Calculated properties

cerium-doped ZrO2, monoclinic P21/c polymorph, 12.5% cation-site doping (lattice-matched to the polar phase's (111) plane under +2% biaxial strain, own minimum-energy orientation, cation disorder from a single Zr28Ce4O64 SQS) was studied in r²SCAN+rVV10, where its mean in-plane stress (tensile positive) equals -1.1 GPa.

Within r²SCAN+rVV10, monoclinic (P21/c) HfO2 with Sc on 6.25% of the cation sites and compensating vacancies on 1.56% of the O sites (clamped to the polar phase's (111) plane at -3% biaxial strain, in its own lowest orientation, one quasi-random Hf30Sc2O63 cell) (remark: the monoclinic phase is strongly distorted) is found to have a mean in-plane stress (tensile positive) of -5.6 GPa.